Calculated properties

harmonic transition-state theory on RPBE//rev-vdW-DF2 gives MoOCl4* dissociation to MoCl4* + O* over O-precovered (12.1 nm⁻²), Si-terminated tetragonal MoSi2(112) (1.24 nm² of surface per periodic cell) (remark: the layer has a lower arrangement that the search missed; the barrier may be too high, as the path starts above the reactants' lowest state; the surface itself rearranges; may include a further rebuilding of the surface; may be too fast, as any rise to the separated fragments isn't counted) a log10 of the reactive sticking coefficient at 300 °C, neglecting site blocking by the layer of -17.3.
harmonic transition-state theory on r2SCAN+rVV10//rev-vdW-DF2 gives HCOOH* dissociation into HCO* and OH* on Rh(111) with 6.0 preadsorbed CO per nm² (1.01 nm² of surface per periodic cell) (remark: the same calculation in rev-vdW-DF2 missed its lab check on clean surfaces' barriers; the barrier may be too high, as the path starts above the reactants' lowest state; any barrier to entering the layer is left out; the slab's lower magnetic state isn't used) a log10 of the reactive sticking coefficient at 300 °C, neglecting site blocking by the layer of -0.3.
harmonic transition-state theory on r2SCAN+rVV10//rev-vdW-DF2 gives the reaction Ru(acac)3* → Ru(CH3C(O)CHC(CH2)O)(acac)2* + H* on Ru(0001) precovered with 7.5 H per nm² (1.59 nm² cell, acac: acetylacetonate) (remark: the same calculation in rev-vdW-DF2 missed its lab check on clean surfaces' barriers; any barrier to entering the layer is left out; may be too fast, as any rise to the separated fragments isn't counted) a log10 of the reactive sticking coefficient at 300 °C, neglecting site blocking by the layer of 0.0.
harmonic transition-state theory on optB88-vdW//rev-vdW-DF2 gives the reaction HI* → H* + I* on Al-terminated θ-CuAl2(001) precovered with 10.9 F per nm² (1.46 nm² cell) (remark: the same calculation in rev-vdW-DF2 missed its lab check on clean surfaces' barriers; the layer has a lower arrangement that the search missed; the surface itself rearranges; counts from the reactant's rearranged layer; the top may be too high, as its layer is in a higher form than the reactant's; the search may have missed a lower arrangement of the layer; may include a further rebuilding of the surface; any barrier to entering the layer is left out; only an estimate, as no saddle converged) a log10 of the reactive sticking coefficient at 300 °C, neglecting site blocking by the layer of -2.2.
harmonic transition-state theory on optB88-vdW//rev-vdW-DF2 predicts that CH3CH2OH* → CH3CHOH* + H* on Mo(110) precovered with 10.7 F/nm² (1.12 nm² of surface per periodic cell) (remark: the same calculation in rev-vdW-DF2 missed its lab check on clean surfaces' barriers; the layer has a lower arrangement that the search missed; the barrier may be too high, as the path starts above the reactants' lowest state; the layer rearranges into a higher form than its reference, and a lower one may exist; any barrier to entering the layer is left out) has a log10 of the reactive sticking coefficient at 300 °C, neglecting site blocking by the layer of -3.8.
harmonic transition-state theory on optB88-vdW//rev-vdW-DF2 gives the reaction [CH3][N]1[SiH]2[N]([CH3])[C]12[CH3]* → cyclo[C(CH3)(NCH3)N(CH3)SiH]* on Ir(111) (remark: the same calculation in rev-vdW-DF2 missed its lab check on barriers; it probably has a faster way to split; further bonds break past the saddle) a log10 of the reactive sticking coefficient at 300 °C of 0.0.